Crystal & Symmetry & Case & Method & Surface energy γ [J m-2] \\
\hline
indium rhodium selenide In$_{7}$RhSe$_{20}$ & P1, no. 1 & (0 1 0) surface & r2SCAN+rVV10 & 0.17 \\
Zn2SiO4-III & Pnma & (310) surface & DFT (r2SCAN) & 0.91 \\
calcium bismuth oxide Ca$_{3}$Bi$_{2}$O & Cmcm, no. 63 & (1 3 0) surface & r2SCAN+rVV10 & 0.70 \\
Ca$_{4}$As$_{2}$Te & I-42d, no. 122 & (1 0 0) surface & r2SCAN+rVV10 & 0.81 \\